{"compound": "Hf₇ZrC₈", "space_group": "P4/mmm, No. 123", "system": "sulfur incorporated on the carbon sublattice (SC) (site 1 of 4), doped with 12.5% sulfur", "method": "DFT (PBE)", "density of states within about 0.4 eV of the Fermi level [states/eV per atom]": 0.195}